Calculated properties

According to HSE06//r2SCAN+rVV10, restructured clean β-Ga<sub>2</sub>O<sub>3</sub>(010) after a surface uptake of 0.7 HCl nm⁻² (1.37 nm² supercell) (remark: a rebuilt layer, which a real surface needn't reach) has a valence band edge of the top half of the slab, referenced to the vacuum level of -8.15 eV and a LUMO energy of the top half of the slab with respect to the vacuum level of -4.09 eV. According to scalar-relativistic r2SCAN, an isolated system of one neutral nickel atom and one neutral indium atom (lowest-energy state found, with respect to the isolated atoms) (remark: not checked against measurements) has a V(r = 1.3 Å) of 38.36 eV, a V(r = 1.4 Å) of 23.64 eV, a V(r = 1.5 Å) of 14.22 eV, a V(r = 1.6 Å) of 8.208 eV, a V(r = 1.8 Å) of 1.911 eV and a V(r = 2 Å) of -0.535 eV. At the optB88-vdW//rev-vdW-DF2 level, SiCl<sub>3</sub>OH adspecies on the Si termination of tetragonal MoSi<sub>2</sub>(112) (remark: the same calculation in rev-vdW-DF2 missed its lab check) shows an energy of adsorption (negative = exothermic) of -0.64 eV and a reaction energy of formation from gaseous H<sub>2</sub>O, SiH<sub>4</sub>, HCl and H<sub>2</sub> of -4.04 eV. According to r2SCAN+rVV10, the reaction O-SiH(NMe2)2* + H → O-SiH(NMe2)* + HNMe2 (ligand's removal by a hydrogen atom; following O-H* + SiH(NMe2)3 → O-SiH(NMe2)2* + HNMe2; the grafted Si is bonded to one O of the surface) on α-cristobalite SiO<sub>2</sub>(101) surface with a single-silanol density of 4.9 nm⁻² (1.63 nm² supercell) (remark: the saddle covers only part of the step) has a d(H–N) at the TS (bond formed) of 1.28 Å, a R(Si-N) in the transition-state geometry, bond broken of 1.79 Å and a lower-bound estimate of the transition structure's imaginary frequency of 924 cm⁻¹. According to r2SCAN meta-GGA, InP (space group F-43m) (in uniaxial strain normal to (111), lateral lattice held) has an in-plane normal stress in the [1-10] direction at the highest stress (tensile positive, compressive negative) of 2.53 GPa, a normal stress along the in-plane direction transverse to [1-10] at the highest stress (tensile positive, compressive negative) of 2.53 GPa, a smallest indium–phosphorus separation at maximum stress between atoms that were neighbours at zero strain of 2.61 Å and a longest In-P distance at maximum stress among pairs that are neighbours in the undeformed lattice of 2.92 Å. At the optB88-vdW//r2SCAN+rVV10 level, the reaction HfCl4 → HfCl3* + Cl* at a full inhibitor layer of butanethiol (bound by BuSH → C4H9S* + ½ H2; 5.6 per nm²) on clean TiN(100) (surface cell area 1.78 nm²) (remark: not checked against measurements; from a constrained structure, not a true saddle; the inhibitors move aside, over an unknown barrier; the reference layer relaxed to a lower form; the top may be a constrained point on the way into the layer) shows a TS energy relative to separated reactants of 2.20 eV, an activation barrier from the adsorbed state of 2.64 eV and an increase in TS energy caused by the inhibitor, relative to the uninhibited surface, each at its best site of 4.04 eV. At the rev-vdW-DF2 level, Mo(CH3C(CH2)(CH3)N)((CH3)3CN)(N(CH3)2)2 adsorbed on Si-terminated Mo3Si(110) shows a longest molybdenum-nitrogen bond length in the adsorbate of 2.50 Å and a longest carbon-nitrogen bond length in the adsorbate of 1.51 Å. According to DD-RSH-CAM, Ta<sub>i</sub> in wurtzite AlN (space group P6<sub>3</sub>mc, #186) (remark: a lower state may be missing; this method missed its lab check on levels) has a PL band width W(300 K) for hole capture by the +2 state of 0.59 eV. According to r2SCAN+rVV10, wurtzite-structure GaN containing 25 at.% beryllium and 25 at.% silicon relative to total cations (fully relaxed, single Ga<sub>24</sub>Be<sub>12</sub>Si<sub>12</sub>N<sub>48</sub> SQS, single domain) (remark: not checked against measurements) has a piezoelectric coefficient e<sub>33</sub> of 0.54 C/m2, a piezoelectric coefficient e<sub>31</sub> of -0.23 C/m2, a piezoelectric coefficient e<sub>15</sub> of -0.15 C/m2 and an e<sub>31</sub>,f of -0.35 C/m2. At the ωB97M-V//ωB97X-D3(BJ) level, the gas-phase dissociation PbH2⁺ (in loosely held pieces) → PbH⁺ + H (remark: not checked against measurements) shows a 0 K dissociation energy of 2.69 eV. At the r2SCAN meta-GGA level, an O vacancy near the interface of amorphous HfO2 on amorphous Al2O3 (5.1 Å into the amorphous Al2O3 from interface 2, at a site bonded to 3 Al) (remark: one site in one model; not converged with the cell's size; a lower structure may be missing; the same calculation in HSE06 missed its lab check) shows a defect level (+2/0) above E<sub>V</sub> of a-HfO<sub>2</sub> of 2.68 eV. According to DFT-LDA, titanium-doped ZrO<sub>2</sub> in the polar Pca2_1 phase, Ti on 6.25% of cation sites ((001) film under +3% biaxial strain, one quasirandom Zr<sub>30</sub>Ti<sub>2</sub>O<sub>64</sub> supercell, lowest of the unconstrained polarization-reversal paths found, 32 f.u. reversed) (remark: not checked against measurements; the path passes a structure below both polar states; its saddle is one of uniform reversal) has an activation barrier for ferroelectric switching of 2.1 meV per formula unit.